Calculated properties

At the DFT-r2SCAN level, vaterite CaCO3 (Ama2 model) (external pressure of 10 GPa) shows a calculated VBM–CBM gap of 4.93 eV.